Within PBEsol, BeV$_2$O$_6$ (I4/mmm) is found to have a mass per unit volume of 1.68 g cm⁻³.

Within PBE, Rb$_2$PbBi$_2$ (Ibam) is found to have a mass per unit volume of 5.37 g cm⁻³ and an energy of cohesion of 2.11 eV per atom.

Within PBE, TaNiB (Pnma) is found to have an E$_f$ of -0.64 eV per atom.

Within r2SCAN, Sr$_8$(O$_2$)$_9$ (P$\bar{1}$) is found to have a mean atomic volume of 14.5 Å^3/atom.

CuTe$_2$Br (P2$_1$/c) was studied in r²SCAN+D4, where its E$_f$ equals -0.24 eV per atom.

KReCl$_6$ (C2/c) was studied in r2SCAN, where its maximum spin polarization of the current over all directions equals 0.0 %, its maximal altermagnetic spin-splitting energy equals 0.00 eV, its average AM spin splitting equals 0.000 eV and its stabilization energy of the best altermagnetic state over the best non-altermagnetic state equals -3.0 meV per magnetic atom.

PaNSe (P4/nmm) was studied in r²SCAN+rVV10, where its mass per unit volume equals 10.24 g cm⁻³, its energy of cohesion equals 6.85 eV per atom and its density of states at the Fermi level equals 0.009 per eV per atom.

Within PBE, Ag2SmO4 (I41/a) is found to have a mass per unit volume of 7.61 g cm⁻³, an energy relative to the most stable decomposition products of -8 meV per atom and a density of states at the Fermi level of 0.64 per eV per atom.